Relaxed structures from a DFT study of Mn on Al's site at the Al core of the 30° Shockley partial in AlAs (F-43m)

They can include metastable forms and reference structures, such as a clean host or a free molecule. Learned potentials proposed many of the starting structures, and made any amorphous part.

The defect in the dipole's cell (Al287As288Mn, charge +1, net moment 5 μB), relaxed in r2SCAN:
576
Lattice="21.4726 -19.6914 0.9582 20.3661 19.6914 -0.876 0 0 16.0645" pbc="T T T"
As 12.512 9.416 -0.372
Al 14.848 10.23 -0.258
Al 28.768 10.234 -0.315
As 17.218 6.142 -0.202
As 24.186 6.13 -0.164
Al 19.542 6.952 -0.167
Al 26.494 6.953 -0.215
As 19.513 9.41 -0.189
As 26.463 9.406 -0.23
Al 21.833 10.223 -0.181
As 14.873 12.697 -0.242
As 21.834 12.682 -0.154
Al 17.207 13.51 -0.167
Al 24.148 13.498 -0.181
As 21.943 2.854 -0.078
Al 17.288 3.687 -0.131
Al 24.25 3.674 -0.095
As 17.271 15.971 -0.09
As 24.17 15.957 -0.11
Al 19.606 16.806 -0.06
Al 15.241 0.417 0.043
Al 22.071 0.399 0.045
As 12.996 -0.46 0.127
Al 19.9 -2.871 0.171
Al 26.886 -2.879 0.248
Al 13.016 -2.923 0.28
As 29.333 -6.966 0.394
As 31.673 -3.62 0.396
Al 10.743 -6.307 0.461
Al 31.66 -6.104 0.486
As 10.779 -3.896 0.467
As 8.401 -7.016 0.589
Al 6.102 -2.901 0.704
Al 34.025 -2.821 0.787
As 6.15 -0.429 0.842
Al 3.912 0.444 0.944
As 41.267 -0.421 1.039
As 34.144 -0.349 1.085
Al 38.968 0.417 1.088
As 4.238 2.886 1.197
Al 6.598 3.685 1.268
Al 34.539 3.755 1.449
As 6.654 6.145 1.372
As 34.584 6.202 1.498
As 32.225 3.037 1.634
Al 9 6.931 1.556
Al 11.345 10.258 1.614
As 11.441 2.819 1.665
As 13.707 6.138 1.712
Al 29.941 7.031 1.679
As 29.934 9.47 1.685
As 9.597 -0.615 1.753
Al 13.765 3.679 1.788
As 27.657 6.148 1.788
Al 23.024 6.948 1.843
Al 16.039 6.954 1.792
As 16.021 9.415 1.761
As 22.992 9.405 1.825
Al 18.35 10.228 1.816
Al 25.306 10.22 1.787
As 18.364 12.69 1.842
As 25.298 12.675 1.812
As 18.459 2.862 1.901
As 25.415 2.859 1.921
Al 20.777 3.676 1.919
Al 27.716 3.688 1.854
As 20.708 6.133 1.85
Al 20.687 13.508 1.863
As 20.739 15.97 1.94
Al 23.06 16.803 1.924
As 30.051 -0.437 1.983
As 16.31 -0.413 2.107
As 23.235 -0.426 2.071
Al 11.787 0.404 2.054
Al 18.614 0.41 2.066
Al 25.529 0.403 2.062
As 18.759 -16.814 2.183
Al 21.077 -15.984 2.152
As 21.143 -13.526 2.237
Al 23.467 -12.709 2.25
As 21.073 -3.694 2.189
Al 16.439 -2.87 2.213
Al 23.388 -2.88 2.199
Al 16.527 -12.685 2.295
As 16.53 -10.232 2.326
As 23.489 -10.249 2.282
Al 18.844 -9.42 2.282
Al 25.816 -9.437 2.328
As 18.819 -6.964 2.268
As 25.806 -6.977 2.304
Al 14.181 -6.161 2.349
Al 21.135 -6.151 2.254
As 14.14 -3.703 2.308
As 28.087 -3.699 2.291
Al 30.406 -2.843 2.332
Al 32.179 0.683 2.293
Al 28.132 -6.159 2.377
Al 9.564 -3.016 2.393
As 30.495 -10.283 2.473
Al 11.892 -9.442 2.463
As 11.88 -6.997 2.495
As 32.837 -6.952 2.521
Al 7.24 -6.208 2.61
Al 35.177 -6.155 2.709
As 7.253 -3.757 2.663
Al 7.5 0.414 2.731
As 35.231 -3.685 2.777
Al 37.588 -2.882 2.878
As 2.842 -0.424 2.959
Al 0.553 0.421 3.004
As 37.79 -0.423 3.062
Al 35.491 0.4 3.113
As 7.82 2.823 3.262
As 35.663 2.867 3.414
Al 33.432 7.003 3.529
Al 10.189 3.59 3.606
As 10.182 6.073 3.593
As 12.513 9.414 3.644
Al 31.138 3.832 3.687
As 31.103 6.262 3.671
Al 12.511 6.937 3.697
Al 28.775 10.253 3.708
As 14.945 2.857 3.836
As 17.212 6.134 3.815
Al 26.498 6.961 3.799
As 19.514 9.41 3.828
As 26.469 9.417 3.787
Al 14.846 10.233 3.756
Al 21.835 10.227 3.835
As 14.867 12.701 3.769
Al 17.202 13.51 3.85
Al 24.162 13.51 3.835
As 21.95 2.858 3.939
As 28.889 2.862 3.853
Al 17.276 3.676 3.89
Al 24.256 3.68 3.92
As 24.19 6.136 3.854
Al 19.537 6.95 3.85
As 21.845 12.689 3.862
As 17.258 15.973 3.928
As 24.216 15.975 3.904
Al 28.991 0.389 4.032
Al 19.591 16.803 3.957
As 19.795 -0.419 4.073
As 26.693 -0.424 4.09
Al 15.086 0.41 4.081
Al 22.092 0.404 4.07
As 22.225 -16.81 4.153
Al 17.604 -15.986 4.203
Al 24.556 -15.982 4.169
As 17.607 -3.695 4.218
As 24.572 -3.699 4.227
Al 19.913 -2.874 4.19
As 12.748 -0.427 4.191
As 17.669 -13.524 4.286
As 24.628 -13.523 4.261
Al 19.986 -12.702 4.252
Al 26.961 -12.71 4.329
As 20.001 -10.242 4.287
As 26.995 -10.245 4.349
Al 15.376 -9.424 4.346
Al 22.322 -9.427 4.286
As 15.354 -6.972 4.34
As 22.304 -6.968 4.27
Al 24.628 -6.158 4.298
Al 17.662 -6.15 4.279
Al 12.957 -2.881 4.3
Al 26.891 -2.875 4.267
As 13.07 -10.249 4.436
As 29.343 -6.953 4.406
As 31.702 -3.594 4.396
Al 29.33 -9.431 4.456
Al 10.688 -6.144 4.487
Al 31.671 -6.087 4.495
As 10.644 -3.654 4.498
As 8.392 -6.988 4.61
Al 6.173 -2.9 4.716
Al 34.083 -2.859 4.796
As 6.434 -0.434 4.81
Al 4.094 0.413 4.931
Al 32.288 0.672 4.893
As 41.215 -0.423 5.061
Al 38.926 0.42 5.106
As 34.435 -0.442 5.172
As 4.267 2.87 5.204
Al 6.615 3.675 5.267
As 6.663 6.14 5.376
Al 34.575 3.771 5.451
As 34.598 6.213 5.517
Al 9.004 6.932 5.565
Al 11.345 10.261 5.627
As 11.397 2.789 5.706
As 32.292 3.001 5.663
As 13.695 6.12 5.732
Al 29.949 7.018 5.696
As 29.937 9.46 5.702
Al 13.741 3.655 5.814
Al 27.718 3.69 5.844
As 27.661 6.148 5.801
Al 16.03 6.946 5.807
As 16.017 9.409 5.775
As 22.989 9.405 5.841
Al 18.346 10.226 5.831
Al 25.303 10.216 5.803
As 25.291 12.67 5.833
As 18.463 2.863 5.915
As 25.421 2.858 5.935
Al 20.779 3.679 5.933
As 20.707 6.134 5.866
Al 23.023 6.948 5.858
As 18.363 12.688 5.855
Al 20.688 13.509 5.875
As 20.742 15.971 5.947
Al 23.063 16.809 5.926
As 30.306 -0.357 6.033
As 16.326 -0.42 6.061
As 23.252 -0.422 6.099
Al 18.622 0.41 6.053
Al 25.553 0.404 6.083
As 18.75 -16.812 6.195
Al 21.071 -15.981 6.167
As 21.08 -3.69 6.212
Al 16.439 -2.875 6.213
Al 23.396 -2.877 6.219
As 21.141 -13.521 6.252
Al 16.54 -12.678 6.31
Al 23.465 -12.698 6.266
As 16.535 -10.226 6.347
As 23.493 -10.238 6.297
Al 18.849 -9.415 6.301
Al 25.822 -9.425 6.346
As 18.823 -6.959 6.29
As 25.82 -6.961 6.319
Al 14.185 -6.168 6.348
Al 21.14 -6.147 6.274
As 14.14 -3.712 6.285
As 28.125 -3.671 6.299
Al 30.45 -2.803 6.334
Al 11.658 0.39 6.273
Al 11.894 -9.451 6.443
As 11.882 -7.006 6.44
Al 28.151 -6.139 6.389
As 30.496 -10.281 6.486
As 32.836 -6.949 6.534
Al 7.233 -6.216 6.642
Al 9.535 -3.011 6.631
Al 35.182 -6.173 6.735
As 7.23 -3.771 6.719
As 35.239 -3.708 6.813
Al 37.592 -2.886 6.908
As 2.867 -0.415 6.906
Al 0.569 0.423 6.978
Al 7.367 0.439 6.953
As 37.815 -0.427 7.126
Al 35.547 0.451 7.167
As 9.54 -0.605 7.253
As 7.781 2.859 7.298
As 35.687 2.899 7.434
Al 33.435 7.017 7.541
Al 10.166 3.608 7.636
As 10.173 6.086 7.611
Al 31.126 3.776 7.668
As 31.122 6.218 7.681
Al 12.507 6.941 7.713
As 12.511 9.417 7.659
Al 28.768 10.233 7.724
As 14.966 2.86 7.849
As 17.215 6.144 7.83
Al 26.494 6.951 7.813
As 19.511 9.412 7.844
As 26.463 9.405 7.802
Al 14.849 10.225 7.774
As 14.875 12.69 7.791
As 28.87 2.889 7.869
Al 17.285 3.689 7.901
Al 24.254 3.677 7.932
As 24.186 6.132 7.869
Al 19.539 6.954 7.865
Al 21.831 10.225 7.851
As 21.831 12.684 7.879
Al 17.208 13.508 7.867
Al 24.146 13.5 7.851
As 17.274 15.971 7.948
As 24.168 15.958 7.923
Al 29.064 0.445 7.999
As 21.946 2.856 7.954
Al 19.609 16.805 7.975
As 19.767 -0.414 8.092
As 26.77 -0.415 8.092
Al 15.237 0.417 8.076
Al 22.077 0.401 8.085
As 22.229 -16.81 8.161
Al 17.632 -15.974 8.227
Al 24.562 -15.984 8.173
As 17.591 -3.687 8.235
As 24.594 -3.688 8.242
Al 19.902 -2.869 8.205
As 12.993 -0.46 8.16
As 17.679 -13.515 8.305
As 24.63 -13.524 8.267
Al 19.994 -12.696 8.271
Al 26.966 -12.719 8.338
As 20.009 -10.237 8.303
Al 22.329 -9.421 8.304
As 22.316 -6.961 8.286
Al 17.653 -6.144 8.296
Al 24.64 -6.148 8.313
Al 13.014 -2.923 8.312
Al 26.92 -2.871 8.278
As 26.996 -10.251 8.363
Al 15.367 -9.417 8.363
As 15.339 -6.962 8.359
As 29.34 -6.956 8.423
As 31.688 -3.608 8.416
As 13.051 -10.224 8.453
Al 29.33 -9.435 8.471
Al 10.742 -6.308 8.494
Al 31.67 -6.102 8.514
As 10.777 -3.897 8.5
As 8.401 -7.017 8.625
Al 6.1 -2.899 8.738
Al 34.055 -2.893 8.812
As 6.148 -0.427 8.875
Al 3.909 0.445 8.977
As 34.338 -0.427 9.133
As 41.284 -0.422 9.078
Al 38.992 0.421 9.131
As 4.236 2.887 9.229
Al 6.597 3.685 9.3
As 6.653 6.145 9.404
Al 34.607 3.774 9.478
As 34.594 6.213 9.53
Al 8.999 6.931 9.588
Al 11.344 10.258 9.646
Al 32.281 0.661 9.651
As 11.44 2.819 9.697
As 32.282 3.042 9.701
As 13.706 6.139 9.744
Al 29.957 7.002 9.707
As 29.941 9.447 9.714
As 9.595 -0.614 9.785
Al 13.764 3.68 9.82
As 27.662 6.15 9.817
Al 16.038 6.955 9.825
As 16.02 9.415 9.797
Al 18.348 10.228 9.85
Al 25.304 10.22 9.817
As 25.297 12.676 9.843
As 18.457 2.863 9.931
As 25.418 2.857 9.947
Al 20.774 3.679 9.948
Al 27.709 3.696 9.88
As 20.705 6.135 9.881
Al 23.021 6.95 9.874
As 22.99 9.406 9.856
As 18.363 12.689 9.878
Al 20.686 13.508 9.897
As 20.739 15.969 9.976
Al 23.059 16.803 9.958
As 16.306 -0.414 10.138
As 23.274 -0.42 10.095
As 30.196 -0.408 10.104
Al 11.785 0.404 10.087
Al 18.609 0.41 10.095
Al 25.582 0.403 10.084
As 18.766 -16.809 10.219
Al 21.084 -15.98 10.186
As 21.084 -3.688 10.219
Al 16.438 -2.87 10.244
Al 23.401 -2.875 10.229
As 21.148 -13.521 10.27
Al 16.541 -12.678 10.328
Al 23.472 -12.703 10.282
As 23.495 -10.242 10.314
Al 18.849 -9.415 10.314
As 18.824 -6.959 10.3
As 25.819 -6.964 10.336
Al 21.142 -6.145 10.285
As 14.139 -3.705 10.339
As 28.121 -3.678 10.326
As 16.534 -10.227 10.358
Al 25.823 -9.428 10.361
Al 14.18 -6.164 10.38
Al 28.149 -6.147 10.41
Al 9.563 -3.015 10.425
Al 30.462 -2.868 10.39
As 30.494 -10.282 10.505
Al 11.894 -9.448 10.493
As 11.879 -7.002 10.525
As 32.834 -6.952 10.556
Al 7.238 -6.205 10.642
Al 35.18 -6.173 10.748
As 7.252 -3.755 10.695
As 35.234 -3.708 10.823
Al 7.499 0.415 10.763
Al 37.586 -2.887 10.916
As 2.844 -0.424 10.995
Al 0.556 0.421 11.046
As 37.799 -0.423 11.1
Al 35.528 0.454 11.19
As 7.819 2.824 11.294
As 35.677 2.905 11.473
Al 10.189 3.59 11.639
As 10.181 6.073 11.625
Al 33.438 6.998 11.569
As 31.118 6.218 11.7
Al 12.511 6.937 11.73
As 12.511 9.414 11.677
Al 28.776 10.248 11.732
Al 31.11 3.78 11.766
As 17.211 6.134 11.848
Al 26.496 6.962 11.829
As 26.469 9.417 11.816
Al 14.845 10.232 11.793
As 14.864 12.7 11.813
As 14.944 2.857 11.868
As 28.855 2.882 11.895
Al 17.276 3.676 11.921
Al 24.251 3.681 11.946
As 24.189 6.137 11.881
Al 19.537 6.95 11.883
As 19.513 9.409 11.86
Al 21.835 10.226 11.868
As 21.845 12.688 11.895
Al 17.199 13.509 11.885
Al 24.162 13.509 11.867
As 24.217 15.974 11.937
As 21.947 2.858 11.964
As 17.253 15.972 11.966
Al 19.588 16.802 11.993
As 19.796 -0.419 12.095
As 26.744 -0.419 12.116
Al 15.084 0.41 12.113
Al 22.094 0.403 12.083
Al 29.039 0.441 12.126
As 22.225 -16.81 12.189
Al 17.625 -15.973 12.246
Al 24.556 -15.982 12.203
As 17.608 -3.695 12.248
Al 19.914 -2.874 12.218
As 12.747 -0.428 12.223
As 17.676 -13.514 12.323
As 24.627 -13.524 12.293
Al 19.993 -12.696 12.286
As 20.004 -10.237 12.319
Al 22.325 -9.423 12.318
As 22.308 -6.963 12.301
Al 17.662 -6.15 12.31
Al 24.633 -6.154 12.33
As 24.582 -3.693 12.257
Al 12.957 -2.882 12.332
Al 26.905 -2.876 12.304
Al 26.961 -12.712 12.361
As 26.993 -10.247 12.381
Al 15.375 -9.426 12.379
As 15.353 -6.973 12.371
As 29.339 -6.959 12.442
As 13.068 -10.254 12.467
Al 29.328 -9.435 12.489
Al 10.688 -6.146 12.517
Al 31.667 -6.098 12.537
As 10.644 -3.656 12.529
As 31.698 -3.609 12.463
As 8.393 -6.992 12.637
Al 6.174 -2.899 12.749
Al 34.079 -2.853 12.831
As 6.436 -0.434 12.843
Al 4.096 0.413 12.966
As 34.33 -0.423 13.103
As 41.208 -0.424 13.1
Al 38.916 0.418 13.154
As 4.268 2.869 13.237
Al 6.615 3.675 13.299
As 6.663 6.138 13.408
Al 34.554 3.788 13.518
As 34.6 6.227 13.561
Al 9.004 6.93 13.598
As 11.398 2.789 13.738
As 32.273 3.02 13.728
Al 29.949 7.014 13.72
As 29.936 9.457 13.723
Al 11.344 10.258 13.662
Al 13.741 3.654 13.846
As 13.695 6.12 13.765
As 27.655 6.155 13.831
Al 16.03 6.945 13.841
As 16.017 9.408 13.81
Al 25.304 10.215 13.835
As 18.464 2.861 13.945
Al 27.693 3.7 13.903
As 20.708 6.133 13.897
Al 23.024 6.946 13.89
As 22.99 9.403 13.872
Al 18.347 10.225 13.864
As 18.364 12.687 13.888
As 25.293 12.669 13.864
Al 20.688 13.508 13.908
As 25.402 2.856 13.961
Al 20.779 3.677 13.963
As 20.743 15.97 13.98
Al 23.064 16.808 13.958
As 16.327 -0.421 14.091
As 23.235 -0.426 14.111
As 30.168 -0.423 14.144
Al 18.624 0.409 14.079
Al 25.53 0.4 14.092
As 18.751 -16.815 14.238
Al 21.071 -15.983 14.205
As 21.076 -3.692 14.241
Al 16.439 -2.876 14.243
Al 23.391 -2.88 14.246
As 21.139 -13.524 14.287
Al 16.542 -12.672 14.348
Al 23.462 -12.703 14.3
As 23.487 -10.245 14.33
Al 18.849 -9.414 14.333
As 18.821 -6.959 14.322
Al 21.138 -6.149 14.305
As 14.141 -3.713 14.316
As 28.092 -3.705 14.342
Al 11.659 0.39 14.305
Mn 32.404 0.606 14.263
As 16.535 -10.221 14.381
Al 25.815 -9.436 14.379
As 25.805 -6.977 14.353
Al 14.184 -6.169 14.379
Al 28.133 -6.163 14.427
Al 30.409 -2.845 14.403
As 30.495 -10.284 14.519
Al 11.893 -9.452 14.475
As 11.882 -7.007 14.47
As 32.833 -6.955 14.573
Al 7.234 -6.218 14.67
As 7.231 -3.772 14.749
Al 9.537 -3.012 14.663
Al 35.172 -6.157 14.774
As 35.217 -3.69 14.861
Al 37.573 -2.886 14.941
As 2.866 -0.416 14.938
Al 0.567 0.42 15.012
Al 7.37 0.439 14.986
As 37.759 -0.425 15.155
Al 35.467 0.428 15.18
As 9.542 -0.606 15.286
As 7.782 2.859 15.331
As 35.669 2.884 15.479
As 10.174 6.086 15.644
Al 33.421 7.023 15.584
Al 10.167 3.608 15.669
Al 31.099 3.819 15.709
As 31.098 6.255 15.723
Al 12.508 6.94 15.746
As 14.968 2.859 15.881
As 28.848 2.878 15.898
Al 28.926 0.414 16.044
As 19.762 -0.416 16.12
As 26.653 -0.43 16.124
As 22.23 -16.813 16.195
Al 24.563 -15.986 16.207
Al 17.61 -15.981 16.263
As 17.672 -13.521 16.34
As 24.629 -13.527 16.3
Al 19.987 -12.702 16.305
As 20.002 -10.243 16.336
Al 22.322 -9.429 16.337
As 22.304 -6.971 16.319
Al 24.626 -6.16 16.347
Al 17.651 -6.145 16.328
As 17.59 -3.688 16.266
As 24.568 -3.703 16.275
Al 26.965 -12.724 16.371
As 26.993 -10.257 16.395
Al 15.365 -9.416 16.397
As 15.338 -6.961 16.392
As 13.048 -10.218 16.487
Al 29.326 -9.441 16.505
